compound, space group, case, method, remark, result
Pt, Fm-3m, "in shear on (111) along [1-10], other stresses relaxed", DFT (PBEsol), sensitive to the electronic smearing, true (Cauchy) shear stress when sheared by 1.4% 0.79 GPa; true (Cauchy) shear stress when sheared by 3.5% 1.72 GPa; true (Cauchy) shear stress when sheared by 4.4% 1.95 GPa; true (Cauchy) shear stress when sheared by 5.2% 2.06 GPa; true (Cauchy) shear stress when sheared by 5.6% 2.06 GPa; true (Cauchy) shear stress when sheared by 6.1% 2.05 GPa
Al3Sc, Pm-3m, "L12 structure, in shear on (111) along [1-10], other stresses relaxed", DFT (PBEsol), -, true (Cauchy) shear stress when sheared by 19.7% 7.74 GPa; true (Cauchy) shear stress when sheared by 21% 7.72 GPa; true (Cauchy) shear stress when sheared by 21.9% 7.61 GPa; true (Cauchy) shear stress when sheared by 22.8% 7.30 GPa; true (Cauchy) shear stress when sheared by 24.5% 6.17 GPa
nickel monoaluminide, Pm-3m, pure shear stress on the (110) plane in the [001] direction, r2SCAN meta-GGA, past the first instability in r2SCAN, true (Cauchy) shear stress when sheared by 21% 18.3 GPa; true (Cauchy) shear stress when sheared by 24.5% 18.7 GPa; true (Cauchy) shear stress when sheared by 28% 18.4 GPa; true (Cauchy) shear stress when sheared by 31.5% 17.6 GPa
aluminum nitride, P6_3mc, "ordered alloy with yttrium at a site fraction x = 1/6 on the aluminum sublattice, hexagonal wurtzite, P31m-symmetric Al5YN6 cell with no net charge, shear deformation in the (10-10)[-12-10] system, otherwise stress-free", RPBE, -, true (Cauchy) shear stress when sheared by 1.4% 1.22 GPa; true (Cauchy) shear stress when sheared by 3.5% 3.01 GPa; true (Cauchy) shear stress when sheared by 7% 5.86 GPa; true (Cauchy) shear stress when sheared by 10.5% 8.42 GPa; true (Cauchy) shear stress when sheared by 14% 10.6 GPa; true (Cauchy) shear stress when sheared by 17.5% 12.2 GPa
silicon nitride, P6_3/m, "β-Si3N4 structure, (01-10)[2-1-10] shear, other stress components relaxed", RPBE, -, true (Cauchy) shear stress when sheared by 19.2% 19.0 GPa; true (Cauchy) shear stress when sheared by 19.7% 18.9 GPa; true (Cauchy) shear stress when sheared by 20.1% 18.0 GPa; true (Cauchy) shear stress when sheared by 21% 15.3 GPa
tantalum mononitride, Fm-3m, pure shear stress on the (001) plane in the [110] direction, DFT (PBEsol), "in r2SCAN the structure is unstable, or nearly so, even before it's strained", true (Cauchy) shear stress when sheared by 16.6% 9.72 GPa; true (Cauchy) shear stress when sheared by 17.5% 9.84 GPa; true (Cauchy) shear stress when sheared by 21% 11.4 GPa; true (Cauchy) shear stress when sheared by 24.5% 14.2 GPa; true (Cauchy) shear stress when sheared by 28% 17.6 GPa; true (Cauchy) shear stress when sheared by 31.5% 20.9 GPa
W, Im-3m, "in shear on (123) along [-1-11], other stresses relaxed", DFT (PBEsol), -, true (Cauchy) shear stress when sheared by 19.2% 18.0 GPa; true (Cauchy) shear stress when sheared by 21% 17.3 GPa
ZnO, P63mc, "wurtzite structure, in shear on (10-10) along [-12-10], other stresses relaxed", DFT (PBEsol), -, true (Cauchy) shear stress when sheared by 1.4% 0.55 GPa; true (Cauchy) shear stress when sheared by 3.5% 1.38 GPa; true (Cauchy) shear stress when sheared by 7% 2.71 GPa; true (Cauchy) shear stress when sheared by 10.5% 3.96 GPa; true (Cauchy) shear stress when sheared by 14% 5.10 GPa; true (Cauchy) shear stress when sheared by 17.5% 6.01 GPa
silicon dioxide, P3_121, "α-quartz type, relaxed shear deformation along [-12-10] on (10-11)", DFT (PBEsol), "the indices depend on the axes' setting, which may be turned 180° about c from the usual one", true (Cauchy) shear stress when sheared by 1.4% 0.75 GPa; true (Cauchy) shear stress when sheared by 3.5% 1.86 GPa; true (Cauchy) shear stress when sheared by 7% 3.67 GPa; true (Cauchy) shear stress when sheared by 10.5% 5.43 GPa; true (Cauchy) shear stress when sheared by 14% 7.16 GPa; true (Cauchy) shear stress when sheared by 17.5% 8.92 GPa
GaN, P63mc, "wurtzite structure, under a constant hydrostatic tension of 2 GPa, in shear on (0001) along [1-100], other stresses relaxed, stress and strain counted from the hydrostatic state", DFT (PBEsol), -, true (Cauchy) shear stress when sheared by 35.9% 19.3 GPa; true (Cauchy) shear stress when sheared by 36.8% 17.5 GPa
silicon, Fd-3m, "ordered alloy with selenium at a site fraction x = 1/16 on the silicon sublattice, cell formula Si15Se, SG F-43m, charge 0, shear plane (111), shear direction [11-2], other σij = 0", r2SCAN meta-GGA, -, true (Cauchy) shear stress when sheared by 37.6% 6.76 GPa; true (Cauchy) shear stress when sheared by 38.5% 6.65 GPa; true (Cauchy) shear stress when sheared by 39.4% 6.65 GPa
ruthenium aluminide, Pm-3m, pure shear stress on the (110) plane in the [001] direction, RPBE, -, true (Cauchy) shear stress when sheared by 1.4% 1.67 GPa; true (Cauchy) shear stress when sheared by 3.5% 4.14 GPa; true (Cauchy) shear stress when sheared by 7% 7.99 GPa; true (Cauchy) shear stress when sheared by 10.5% 11.3 GPa; true (Cauchy) shear stress when sheared by 14% 13.7 GPa; true (Cauchy) shear stress when sheared by 17.5% 15.4 GPa